Computed values

## Ta2WV (P4/mmm)
HSE results
theoretical energy band gap: 0.0 eV

## RbTaF₃ (Pm3̄m), -2.25% biaxial strain in the (001) plane, other dimensions held
rMGGAC results
average DOS within approximately ±0.2 eV of the Fermi level: 1.018 states/eV per atom

## GaSeCl (P2₁/m)
rVV10 results
cell volume per atom: 26 A^3/atom

## BaCa3Se4 (P63/mmc)
GGA-PBEsol results
Debye temperature Θ_D from the average sound velocity: 286.9 K